First-principles data

Compound & Symmetry & Case & Method & Remark & Result \\
\hline
Ti2TaC3 & P-3m1 & - & r2SCAN meta-GGA & - & lattice parameter a 3.100 Å; length of lattice vector c 7.560 Å \\
Rh4Cr3 & C2/m & substitutional manganese on the chromium site (Mn(Cr)) (next to 5 Cr and 7 Rh), dopant: Mn, 8.33% & GGA-PBEsol & doubtful & lattice parameter a 8.327 Å; unit-cell parameter b 3.660 Å; length of lattice vector c 5.870 Å; average bond length at the dopant site (12 nearest neighbors) 2.600 Å; per-atom volume change ΔV/V0 0.139 % \\
CaOF & C2/m & substitutional nitrogen on the oxygen site (N(O)), dopant: N, 25% & HSE06 hybrid DFT & - & lattice parameter a 6.490 Å; unit-cell parameter b 3.906 Å; length of lattice vector c 6.396 Å; mean nearest-neighbor distance dNN of the dopant site 1.362 Å; per-atom volume change ΔV/V0 1.429 % \\
Ti2GeWC4 & Cm & - & r2SCAN meta-GGA & - & lattice parameter a 5.686 Å; unit-cell parameter b 3.283 Å; length of lattice vector c 10.94 Å; crystallographic density Dx 6.510 g/cc; mean NN distance 2.007 Å; mean separation ⟨d⟩ between germanium and its 4 closest neighbors 2.004 Å \\